Calculated properties

[SCAN+rVV10] Mg2C3 (space group C2/m, #12), Ag substituting for Mg (AgMg), 1 in 24 (remark: doubtful: it includes the strain energy of another functional's geometry): substitutional energy = 3.0 eV
[r2SCAN] ZnCd2SeTe2 (space group Cm, #8), P substituting for Se (PSe), 1 in 6: substitutional energy = 2.0 eV
[PBEsol] MgGeO3 ilmenite, Mo substituting for Mg (MoMg), 1 in 8: substitutional energy = 6.0 eV
[OFR2] orthorhombic CaZrO3 (space group Pnma), C substituting for O (3-fold site), 1 in 24 (remark: doubtful: it includes the strain energy of another functional's geometry): substitutional energy = 8.8 eV
[r2SCAN] AlGa3N4 (space group Fmm2, #42), In substituting for Al (InAl), 1 in 4: substitutional energy = 3.5 eV
[PBEsol] TaNO (space group C2/m), Ge substituting for Ta (next to 3 N and 3 O), 1 in 12 (remark: doubtful: it relaxed to a cell whose proportions differ from the given one's by over 8%): substitutional energy = 5.8 eV
[HSE06] NiTi2 (space group Fd-3m, #227), As substituting for Ni (AsNi), 1 in 8: substitutional energy = -0.9 eV
[MACE-MPA-0 (machine-learned potential)] SnCoMg2 (space group P63/mmc, #194), In substituting for Sn (InSn), 1 in 8: substitutional energy = 0.4 eV
[HSE06] Ru2YGeP (space group I4mm, #107), Ni substituting for Ru (NiRu), 1 in 10: substitutional energy = 0.7 eV
[PET-OMat-S (machine-learned potential)] Al3Cu2 (space group P-3m1, #164), Sc substituting for Al (ScAl) (6-fold site), 1 in 27: substitutional energy = 0.0 eV
[r2SCAN] SnGe3O8 (space group C2, #5), Sb substituting for Ge (SbGe) (site 2 of 2), 1 in 6: substitutional energy = 2.3 eV
[PBEsol] Cu2Ca2Sr (space group P4/mbm, #127), Na substituting for Sr (NaSr), 1 in 6: substitutional energy = 0.2 eV